HISS run on Nb3B2 (niobium boride) (space group P4/mbm), (101) face, 4.3 Å film finished: average DOS within approximately ±0.2 eV of the Fermi level = 0.441 states/eV per atom
r2SCAN run on Ti3GaN (space group P4/mbm), (100) surface, 11.3 Å film finished: mean distance to the closest neighbouring atom = 2.144 Å, film thickness measured between the outermost atomic centers = 10.45 Å, closest atom–atom distance = 1.867 Å
r2SCAN run on TlSe-type GaInTe2 (space group I4/mcm), substitutional Sb impurity at the In site, 1 in 8 (remark: doubtful: the cell's symmetry or starting geometry may have kept it from a lower structure) finished: average of the 10 shortest interatomic distances from the doping site = 3.488 Å
SOGGA11 run on Bi2NdO4I (space group P4/mmm) finished: maximum atom-resolved spin moment = 2.856 Bohr magnetons
SevenNet-0 (machine-learned potential) run on Zr5CuSb3 (space group P63/mcm), neutral Sb-on-Cu antisite, 36-atom cell, from the pure elements finished: formation enthalpy = -0.49 eV
WC run on intermetallic Rh4Pt5Zn (space group P4/mmm), (101) face, 10.8 Å film finished: average DOS within approximately ±0.2 eV of the Fermi level = 1.539 states/eV per atom
AM05 run on Ge3C5 (space group Cm) (remark: doubtful: it includes the strain energy of another functional's geometry) finished: enthalpy of mixing ΔH_mix with respect to pure P63/mmc germanium and P63/mmc carbon = 728.6 meV per atom
HSE06 run on ScNaP2O7 (space group C2) finished: E_f = -2.81 eV/atom
HSE12 run on Zn3In (space group Cmcm), (110) surface, 9.7 Å film finished: calculated electronic band gap = 0.00 eV
HSE12+SOC run on InAl3P2As2 (space group R3m), (11-20) surface, 8.0 Å film (remark: doubtful: it includes the strain energy of another functional's geometry) finished: surface formation energy = 0.80 J/m2
r2SCAN run on beta-MoGe2 (space group I4/mmm) finished: lattice constant a = 3.319 Å, cell parameter along the c axis = 8.191 Å; vs experiment: a = 3.313, c = 8.195 Å (β, X-ray diffraction)
HSE12 run on SiC (space group P42/mnm) finished: directional harmonic mean hole mass ⟨1/m_h*⟩⁻¹ = 0.515 m_e; vs experiment: SiC (6H, P63mc): hole mass 1 m_e (single overall value)
HSE06 run on C14 Laves phase Mg2Ba, (10-10) face, 17.0 Å film finished: calculated electronic band gap = 0.00 eV
r2SCAN run on SrAg2GaGe (strontium silver gallium germanide) (space group I4mm) finished: average DOS within approximately ±0.4 eV of the Fermi level = 0.380 states/eV per atom
SOGGA run on intermetallic YRhBi2 (space group C2/m) finished: average DOS within approximately ±0.2 eV of the Fermi level = 0.715 states/eV per atom
PBEsol+DMFT run on intermetallic CaRhBi2 (space group P4/nmm), (100) face, 9.0 Å film finished: maximum dynamically screened moment of a d shell in the paramagnetic state = 0.031 Bohr magnetons, largest unscreened (instantaneous) d-shell local moment = 1.132 Bohr magnetons, quasiparticle mass enhancement = 1.044
PET-OMat-S (machine-learned potential) run on intermetallic W2Ru3Ir3 (space group Pm), substitutional Ag impurity at the Ir site (site 3 of 3), 1 in 12 finished: substitution energy E_sub = 2.36 eV
PET-OMat-S (machine-learned potential) run on In4NP2As (space group Pmm2), neutral H at an interstitial site, 32-atom cell, from the pure elements finished: formation enthalpy = -0.04 eV
SOGGA run on intermetallic SrAu3Sn3 (space group Pmmn), (010) face, 11.2 Å film (remark: doubtful: it includes the strain energy of another functional's geometry) finished: surface formation energy = 0.89 J/m2
r2SCAN run on HfTi5Si4 (space group P4/m) finished: density ρ = 5.644 g/cm3, mean distance to the closest neighbouring atom = 2.527 Å, lattice constant a = 6.777 Å, cell parameter along the c axis = 3.396 Å, average distance from Hf to its 4 nearest neighbors = 2.706 Å, average distance from Ti to its 4 nearest neighbors = 2.613 Å
HSE06 run on Sc5InGaN7 (scandium indium gallium nitride) (space group R3m) finished: calculated largest eigenvalue gap in the neighborhood of the Fermi level = 1.369 eV, calculated electronic gap between occupied and empty levels = 1.369 eV
LDA run on Ba4GaO (barium gallium oxide) (space group Pmn21), (110) face, 12.4 Å film finished: average DOS within approximately ±0.2 eV of the Fermi level = 0.947 states/eV per atom
HSEsol+SOC run on CaMgGe (calcium magnesium germanide) (space group Pnma), (001) face, 12.4 Å film finished: calculated E_g (direct) = 0.336 eV
LDA run on MgZn3S4 (space group Cm), Al substituting for Zn (site 1 of 3), 1 in 12 (remark: doubtful: it includes the strain energy of another functional's geometry) finished: substitution energy E_sub = 0.97 eV